{"compound": "pyrite-type MnTe₂", "method": "r2SCAN+rVV10", "calculated E_gap [eV]": 0.00}